DFT results

P substituting for Al at the Σ5 (210)[001] symmetric tilt grain boundary in RuAl with the CsCl structure, areal solute density 1/1.19 nm⁻² by DFT (PBEsol) (remark: not checked against measurements) -> ΔW_sep per solute atom (Rice-Wang), solute at the most stable site of either fracture surface, negative for embrittlement 0.32 eV
Zn at the coincidence interface of Cu(001) with TiN(001), one solute atom per 0.83 nm², matched at 13:9 surface cells, rotated by 33.7°, TiN strained by 1.5% and 1.5% by DFT (PBEsol) (remark: the same calculation in r2SCAN missed its lab check; an idealized interface, with no sites tried inside the TiN) -> Rice-Wang change in work of separation per solute atom, solute on the Cu fracture surface (negative if embrittling) -0.32 eV
interstitial H at the coincidence interface of B20 CoSi(001) with O-terminated α-quartz SiO2(0001), areal solute density 1/1.54 nm⁻², commensurate 8:7 surface cells, θ = 0°, ε(SiO2) = 2.9%, 1.8% by RPBE (remark: the same calculation in r2SCAN missed its lab check; an idealized interface, with no sites tried inside the SiO2; the partner has distorted; the host has moments that may be an artifact; the interface was relaxed in a higher electronic state; the conductor would break within itself first; the fracture surfaces are metastable; the bare oxygen-rich face may have a lower form) -> Rice-Wang change in cleavage work per impurity atom (negative when embrittling), impurity left on the CoSi side of the cleaved interface -0.41 eV
Zn substituting for Al at the (112)[1-10] symmetric tilt grain boundary in θ-CuAl2, one solute atom per 0.83 nm² by RPBE (remark: not checked against measurements; the fracture surfaces are metastable) -> ΔW_sep per solute atom (Rice-Wang), solute at the most stable site of either fracture surface, negative for embrittlement -0.37 eV
Sn segregated to the coincidence interface between Mo(110) and Ti(0001), 1 solute per 1.05 nm², 15:14 surface unit cell match, twist angle 0.4°, Ti strain 1.4% and -0.6% by r2SCAN meta-GGA (remark: this method missed its lab check; an idealized interface, with no sites tried inside the Ti; the partner has distorted; a lower, rearranged form isn't counted; the host has moments that may be an artifact) -> Rice-Wang change in work of separation per solute atom, solute on the Ti fracture surface (negative if embrittling) -0.99 eV, change in work of separation per unit area (solute on the Ti fracture surface) -0.15 J m-2
Pt at the Cu(111)/3C-SiC(111) coincidence interface with Si-terminated SiC, areal solute density 1/0.72 nm⁻², commensurate 13:9 surface cells, θ = 13.9°, ε(SiC) = -1.4%, -1.4% by RPBE (remark: the same calculation in r2SCAN missed its lab check; an idealized interface, with no sites tried inside the SiC; the conductor would break within itself first; includes a transfer of charge that parted faces wouldn't have) -> Rice-Wang change in cleavage work per impurity atom (negative when embrittling), impurity left on the SiC side of the cleaved interface -0.37 eV
Zr substituting for Ir at the Σ5 (310)[001] symmetric tilt grain boundary in IrAl with the CsCl structure, areal solute density 1/0.85 nm⁻² by DFT (PBEsol) (remark: not checked against measurements) -> ΔW_sep per solute atom (Rice-Wang), solute at the most stable site of either fracture surface, negative for embrittlement -0.91 eV
ruthenium substituted for silicon at the (103)[010] symmetrical tilt grain boundary in C11b-structured WSi2, areal solute density 1/1.00 nm⁻² by r2SCAN meta-GGA (remark: not checked against measurements) -> ΔW_sep per solute atom (Rice-Wang), solute at the most stable site of either fracture surface, negative for embrittlement -0.35 eV, W_sep(segregated) − W_sep(clean), solute at the lowest-energy site on either fracture surface -0.06 J m-2, free-surface segregation energy ΔE_seg^FS in WSi2, relative to the solute on a substitutional bulk site, for the most stable site on either fracture surface (negative = segregation favored) -2.49 eV
B substituting for Si at the coincidence interface of C54 TiSi2(001) with N-terminated wurtzite AlN(000-1), one solute atom per 0.79 nm², matched at 4:9 surface cells, rotated by 0.1°, AlN strained by 2.5% and 1.9%, with a the shortest axis and c the longest by DFT (PBEsol) (remark: the same calculation in r2SCAN missed its lab check; an idealized interface, with no sites tried inside the AlN; a lower, rearranged form isn't counted; the conductor would break within itself first; the fracture surfaces are metastable) -> Rice-Wang change in cleavage work per impurity atom (negative when embrittling), impurity left on the TiSi2 side of the cleaved interface -0.48 eV
In at the Cu(111)/N-terminated wurtzite AlN(000-1) coincidence interface, areal solute density 1/0.72 nm⁻², commensurate 13:9 surface cells, θ = 13.9°, ε(AlN) = -2.2%, -2.2% by r2SCAN meta-GGA (remark: this method missed its lab check; an idealized interface, with no sites tried inside the AlN; the cell's two interfaces act on each other across the thin layer; the fracture surfaces are metastable; the conductor would break within itself first; includes a transfer of charge that parted faces wouldn't have) -> Rice-Wang change in cleavage work per impurity atom (negative when embrittling), impurity left on the AlN side of the cleaved interface -1.82 eV, change in interfacial work of separation ΔW_sep per area, solute on the AlN side after fracture -0.41 J m-2
Si-terminated CoSi2(111)/Ta-terminated TaN(0001) (WC type) coincidence interface with Mn on the Co site, areal solute density 1/0.86 nm⁻², commensurate 7:12 surface cells, θ = 10.9°, ε(TaN) = -2.2%, -2.2% by RPBE (remark: the same calculation in r2SCAN missed its lab check; an idealized interface, with no sites tried inside the TaN; the conductor would break within itself first) -> Rice-Wang change in cleavage work per impurity atom (negative when embrittling), impurity left on the TaN side of the cleaved interface 1.40 eV
indium at the [1-10] tilt Σ11 (332) symmetric coincidence-site-lattice grain boundary in FCC Cu, areal solute density 1/1.20 nm⁻² by RPBE (remark: only its sign in r2SCAN was checked against measurements) -> ΔW_sep per solute atom (Rice-Wang), solute at the most stable site of either fracture surface, negative for embrittlement -0.51 eV
hafnium at the coincidence-lattice interface of molybdenum (110) with the tantalum-terminated (0001) face of WC-type TaN, areal solute density 1/1.05 nm⁻², commensurate 15:14 surface cells, θ = 0.4°, ε(TaN) = 1.4%, -0.7% by DFT (PBEsol) (remark: the same calculation in r2SCAN missed its lab check; an idealized interface, with no sites tried inside the TaN) -> Rice-Wang change in cleavage work per impurity atom (negative when embrittling), impurity left on the TaN side of the cleaved interface 0.90 eV
interstitial F at the coincidence interface of Si-terminated NiSi2(111) with N-terminated TiN(111), one solute atom per 0.88 nm², matched at 7:12 surface cells, rotated by 10.9°, TiN strained by -2.8% and -2.8% by RPBE (remark: the same calculation in r2SCAN missed its lab check; an idealized interface, with no sites tried inside the TiN; the fracture surfaces are metastable; the conductor would break within itself first) -> Rice-Wang change in cleavage work per impurity atom (negative when embrittling), impurity left on the TiN side of the cleaved interface -1.48 eV
Ti substituting for Al at the coincidence interface of NiAl(110) with Ru(0001), one solute atom per 0.93 nm², matched at 8:15 surface cells, rotated by 30°, Ru strained by -0.2% and -2.2% by r2SCAN meta-GGA (remark: this method missed its lab check; an idealized interface, with no sites tried inside the Ru; the conductor would break within itself first) -> Rice-Wang change in cleavage work per impurity atom (negative when embrittling), impurity left on the NiAl side of the cleaved interface 0.21 eV, change in interfacial work of separation ΔW_sep per area, solute on the NiAl side after fracture 0.04 J m-2
Ti substituting for Al at the coincidence interface of NiAl(110) with Si-terminated 3C-SiC(111), one solute atom per 1.16 nm², matched at 10:14 surface cells, rotated by 10.9°, SiC strained by 1.4% and -0.6% by RPBE (remark: the same calculation in r2SCAN missed its lab check; an idealized interface, with no sites tried inside the SiC) -> Rice-Wang change in cleavage work per impurity atom (negative when embrittling), impurity left on the NiAl side of the cleaved interface 0.19 eV
copper substituting for scandium at the coincidence interface of Al3Sc(111) with N-terminated wurtzite-type AlN(000-1), areal solute density 1/1.16 nm⁻², commensurate 4:13 surface cells, θ = 13.9°, ε(AlN) = 3.2%, 3.2% by r2SCAN meta-GGA (remark: this method missed its lab check; an idealized interface, with no sites tried inside the AlN; the conductor would break within itself first; the fracture surfaces are metastable) -> Rice-Wang change in cleavage work per impurity atom (negative when embrittling), impurity left on the Al3Sc side of the cleaved interface 0.10 eV, change in interfacial work of separation ΔW_sep per area, solute on the Al3Sc side after fracture 0.01 J m-2
Al substituting for Si at the coincidence interface of tetragonal WSi2(110) with Ta-terminated WC-type TaN(0001), one solute atom per 0.71 nm², matched at 4:9 surface cells, rotated by 0.2°, TaN strained by 3.1% and 2.3% by r2SCAN meta-GGA (remark: this method missed its lab check; an idealized interface, with no sites tried inside the TaN; the host has moments that may be an artifact; the conductor would break within itself first) -> Rice-Wang change in cleavage work per impurity atom (negative when embrittling), impurity left on the WSi2 side of the cleaved interface 0.09 eV, change in interfacial work of separation ΔW_sep per area, solute on the WSi2 side after fracture 0.02 J m-2
interstitial N at the coincidence interface of NiAl(110) with N-terminated wurtzite AlN(000-1), areal solute density 1/0.93 nm⁻², commensurate 8:11 surface cells, θ = 12.4°, ε(AlN) = 3.7%, -2.7% by r2SCAN meta-GGA (remark: this method missed its lab check; an idealized interface, with no sites tried inside the AlN; on the faces it's nearly two separate defects; the conductor would break within itself first) -> Rice-Wang change in cleavage work per impurity atom (negative when embrittling), impurity left on the NiAl side of the cleaved interface 0.08 eV, change in interfacial work of separation ΔW_sep per area, solute on the NiAl side after fracture 0.01 J m-2
Sb replacing Si at the metastable coincidence-site interface between tetragonal MoSi2(110) and α-quartz SiO2(0001) with O termination, areal solute density 1/1.59 nm⁻², commensurate 9:7 surface cells, θ = 19°, ε(SiO2) = 4.4%, 4% by DFT (PBEsol) (remark: the same calculation in r2SCAN missed its lab check; an idealized interface, with no sites tried inside the SiO2; the partner has distorted; the clean interface may be only metastable; the conductor would break within itself first; the fracture surfaces are metastable; the bare oxygen-rich face may have a lower form) -> Rice-Wang change in cleavage work per impurity atom (negative when embrittling), impurity left on the MoSi2 side of the cleaved interface -1.53 eV
Al at the coincidence interface of Ru(0001) with Ti(0001), one solute atom per 1.01 nm², matched at 16:13 surface cells, rotated by 13.9°, Ti strained by 2.2% and 2.2% by r2SCAN meta-GGA (remark: this method missed its lab check; an idealized interface, with no sites tried inside the Ti; the conductor would break within itself first) -> Rice-Wang change in work of separation per solute atom, solute on the Ti fracture surface (negative if embrittling) 1.12 eV, change in work of separation per unit area (solute on the Ti fracture surface) 0.18 J m-2
(100) twin boundary in monoclinic HfO2 with Si substituted on a Hf site, q = 0, boundary area per solute 1.10 nm² by r2SCAN meta-GGA (remark: not checked against measurements) -> change in Griffith work of interfacial separation per solute atom (Rice-Wang, negative if embrittling), solute kept at the site where cleavage finds it -0.27 eV, Δ(2γ_int), solute left at its as-cleaved site -0.04 J m-2, surface segregation energy from a substitutional site in bulk HfO2, solute left at its as-cleaved site (negative if bound) -0.32 eV
Mo substituting for Al at the Σ5 (310)[001] symmetric tilt grain boundary in L12 Al3Sc, one solute atom per 1.06 nm² by DFT (PBEsol) (remark: not checked against measurements) -> change in Griffith work of interfacial separation per solute atom (Rice-Wang, negative if embrittling), solute kept at the site where cleavage finds it 1.05 eV
Co at the coincidence interface of Ir(111) with two sheets of graphene, interfacial area of 0.83 nm² per solute, 13:16 surface-cell matching, rotated 13.9°, strains of -0.5% and -0.5% applied to the graphene by r2SCAN+rVV10 (remark: the same calculation in r2SCAN missed its lab check; an idealized interface, with no sites tried inside the graphene) -> change in work of separation per solute atom (Rice-Wang model, solute left on the graphene surface, negative for embrittlement) 4.19 eV, change in the work of separation per unit area with the solute on the graphene fracture surface 0.81 J m-2